Simulation summary

| formula | symmetry | case | functional | ML-potential energy change for the most favourable interchange of two atoms (ML-relaxed cells, not DFT-relaxed) [eV] | machine-learned potential energy difference, lowest competing ordering minus the given structure, in cells relaxed by that potential and not by DFT (smallest cells, or any size if clearly below that structure) [meV/atom] |
|---|---|---|---|---|---|
| FeAlSi | No. 107 | pair: Al Si | a learned potential | 0.24 | -9 |
| Hf5C4N | No. 71 | pair: C N | a learned potential | 0.02 | -2 |